DFT results

r2SCAN predicts that layered hexagonal (held flat) GaN with In on 16.7% of the cation sites (clamped to the wurtzite phase's (0001) plane at -2% biaxial strain, one quasi-random Ga40In8N48 cell) (remark: not checked against measurements) has an a-axis lattice constant of 3.179 angstrom and a lattice constant c of 5.792 angstrom.
r2SCAN+rVV10 gives (Ca, Sn) co-doped layered hexagonal GaN with 4.17% Ca and 4.17% Sn on the cation sites, layers held flat (stress-free, one quasi-random Ga44Ca2Sn2N48 cell) (remark: not checked against measurements) an a-axis lattice constant of 3.347 angstrom and a lattice constant c of 4.700 angstrom.
r2SCAN+rVV10 gives rock-salt-structured SrO with Sr-site Mg substitution (1 in 16 f.u.) (stress-free, space group R3m, pseudocubic axes a ≤ b ≤ c) (remark: not checked against measurements) an a-axis lattice constant of 5.110 angstrom, a b of 5.110 angstrom, a lattice parameter c of 5.110 angstrom, a V/f.u. of 33.35 Å3 and a largest cell-angle deviation Δθ$_{max}$ from 90° of 0.1 degrees.
r2SCAN+rVV10 predicts that a (001) superlattice of perovskite BaTiO3 and BaZrO3 (3 and 1 cation planes in turn, stress-free, space group Pmc21, pseudocubic axes a ≤ b) (remark: not checked against measurements) has an a-axis lattice constant of 4.105 angstrom, a b of 4.105 angstrom, a lattice parameter c of 3.993 angstrom, a V/f.u. of 67.30 Å3, an avg. ∠M–X–M (X = anion linking MX₆ octahedra) of 171.6 degrees and a largest cell-angle deviation Δθ$_{max}$ from 90° of 0.4 degrees.
PBEsol gives layered hexagonal (held flat) Zn0.67Mg0.33O with Se on 2.08% of the anion sites (stress-free, one quasi-random Zn32Mg16O47Se cell) (remark: not checked against measurements) an a-axis lattice constant of 3.454 angstrom and a lattice constant c of 4.422 angstrom.
LDA predicts that (Mg, Ta) co-doped layered hexagonal AlN with 25% Mg and 12.5% Ta on the cation sites, layers held flat (clamped to the wurtzite phase's (0001) plane at -3% biaxial strain, one quasi-random Al30Mg12Ta6N48 cell) (remark: not checked against measurements) has an a-axis lattice constant of 3.105 angstrom and a lattice constant c of 4.581 angstrom.
r2SCAN+rVV10 gives layered hexagonal (held flat) AlN with P on 2.08% of the anion sites (stress-free, Al48PN47 cell) (remark: not checked against measurements) an a-axis lattice constant of 3.304 angstrom and a lattice constant c of 4.177 angstrom.
r2SCAN+rVV10 gives rutile TiO2 with 4 Sb for Ti and 1 Ti vacancy in 12 formula units (lowest arrangement found, stress-free, space group Pmm2, the ideal rutile cell's axes a ≤ b) (remark: not checked against measurements; the rutile cell can't hold a distortion that may lower it) an a-axis lattice constant of 4.620 angstrom, a b of 4.620 angstrom, a lattice parameter c of 3.021 angstrom, a V/f.u. of 32.23 Å3 and a largest cell-angle deviation Δθ$_{max}$ from 90° of 0.2 degrees.